Simulation summary

r2SCAN meta-GGA predicts that MoRh3Co2 (space group No. 187) has a formation energy from the elements of -0.02 eV per atom.
HSE06 hybrid DFT gives Pt4Ni (space group No. 139) (remark: doubtful) a magnetic moment of 0.57 μB per atom.
HSE06 hybrid DFT predicts that Mg6CdAl (space group No. 123) has a mean density of states in a window of roughly ±0.2 eV centred on EF of 0.349 states/eV per atom.
GGA-PBEsol gives Fe2S3 (space group No. 148) a formation energy from the elements of -0.51 eV per atom.